At the SevenNet-l3i5 (machine-learned potential) level, tetragonal In2YAs3 [I4/mmm] shows a GH of 19.50 GPa, an E_Hill of 52.72 GPa, a C11 of 92.81 GPa, a C12 of 50.65 GPa, a C13 of 37.25 GPa and a C33 of 97.51 GPa.